Calculated properties

With DFT-r2SCAN, we obtain for Mg at the Σ5 (001) twist grain boundary in fcc Rh (one solute atom per 0.72 nm²) (remark: this method missed its lab check) a segregation energy from a substitutional site in bulk Rh (negative if bound) (most stable site) of -0.42 eV.